DFT (r2SCAN) gives an O atom (bonded to 2 In, 1 Ga and 1 Zn; 3.29 Å from the defect) at interstitial H (charge -1; as H on metal; nearest metals In at 1.8 Å, In at 1.9 Å, Ga at 3.1 Å, Ga at 3.2 Å and Zn at 3.4 Å) in amorphous InGaZnO<sub>4</sub> (remark: not checked against measurements; a learned potential made the glass; usually not the lowest form at this charge; includes a lasting rearrangement of the glass; without the cell's charged background, about 0.2 eV higher per unit of positive charge; with the core hole its sign may differ) an O 1s binding energy shift without final-state effects, relative to the O average in the defect-free film of 0.57 eV and a change in the atom's initial-state O 1s binding energy on introducing the defect of 0.13 eV.